lanthanum copper sulfide (LaCuS<sub>2</sub>) (P2<sub>1</sub>/c), (001) face, terminated by half a plane of S, with Cu beneath by r2SCAN → displacement of surface sulfur atoms away from the middle of the slab -0.08 Å
Sr2FeNbO6 (Fm-3m), (100) surface, ending in Sr2O2 over FeNbO4, from the bulk band edges by r2SCAN+U → CBM depth below vacuum 1.69 eV
yttrium aluminum garnet (Y<sub>3</sub>Al<sub>5</sub>O<sub>12</sub>), Zr<sub>Y</sub> defect by r2SCAN with HSE06 band edges → no. of unpaired electrons for defect charge +1 0.00, no. of unpaired electrons for defect charge 0 1, no. of unpaired electrons for defect charge -1 0.00
VRh2Zn (Pmmm), (011) surface, ending in VZn over 2 Rh by r2SCAN → tensile surface stress τ averaged over in-plane directions 2.5 N/m